Simulation summary

Within r²SCAN, YCoN (space group P4<sub>2</sub>/mmc) is found to have a compression modulus of 153 GPa. Within r²SCAN, YGa (space group Cmcm) is found to have a compression modulus of 72 GPa. Within r2SCAN+rVV10, Cs<sub>3</sub>SbTe<sub>4</sub> (space group Pnma) is found to have a compression modulus of 12 GPa. copper(I) selenide (Cu<sub>2</sub>Se) (space group P2<sub>1</sub>/c) was studied in r2SCAN+rVV10, where its compression modulus equals 49 GPa. SrCu<sub>2</sub>Ga<sub>8</sub> (space group I4/mmm) was studied in r²SCAN, where its compression modulus equals 73 GPa. Sc<sub>3</sub>AgO (space group Pm-3m) was studied in r²SCAN, where its compression modulus equals 110 GPa. MgAl3As3Te (space group Pmn21) was studied in r²SCAN, where its compression modulus equals 61 GPa. NbNi<sub>2</sub>Zn (space group Pmmn) was studied in r²SCAN, where its compression modulus equals 193 GPa. Within r2SCAN+U, TiNb<sub>4</sub>V<sub>3</sub>O<sub>10</sub> (space group C2/c) is found to have a compression modulus of 189 GPa. Within r2SCAN+U, Bi<sub>5</sub>V<sub>3</sub>O<sub>15</sub> (space group P1) is found to have a compression modulus of 58 GPa. TiRe2O6 (space group P-31m) was studied in r²SCAN, where its compression modulus equals 281 GPa. Within r²SCAN, YGa(BO<sub>3</sub>)<sub>2</sub> (space group R-3) is found to have a compression modulus of 177 GPa. MgGa2GeN4 (space group I-4) was studied in r²SCAN, where its compression modulus equals 182 GPa. Within r2SCAN+rVV10, TeSe<sub>2</sub> (space group P-1) is found to have a compression modulus of 21 GPa. Ni<sub>4</sub>MnO<sub>5</sub> (space group I4/m) was studied in r2SCAN+U, where its compression modulus equals 200 GPa. Ba<sub>3</sub>Bi<sub>4</sub>O<sub>12</sub> (space group Im-3m) was studied in r2SCAN+rVV10, where its compression modulus equals 126 GPa. PtSc<sub>6</sub>N<sub>4</sub> (space group I4/mmm) was studied in r²SCAN, where its compression modulus equals 168 GPa. Within r2SCAN+U, GaCrF<sub>6</sub> (space group P312) is found to have a compression modulus of 90 GPa. aluminum antimonate (AlSbO<sub>4</sub>) (space group Cmmm) was studied in r²SCAN, where its compression modulus equals 226 GPa. Within r2SCAN+D4, LiAgSe (space group P4/nmm) is found to have a compression modulus of 48 GPa. Within r2SCAN+rVV10, Ba<sub>8</sub>O<sub>7</sub> (space group Fm-3m) is found to have a compression modulus of 65 GPa. Ga<sub>2</sub>OCl<sub>4</sub> (space group P-1) was studied in r2SCAN+rVV10, where its compression modulus equals 13 GPa. Li<sub>5</sub>SnGe (space group R3m) was studied in PBEsol, where its compression modulus equals 34 GPa. KAlSn<sub>5</sub> (space group P1) was studied in r2SCAN+rVV10, where its compression modulus equals 40 GPa.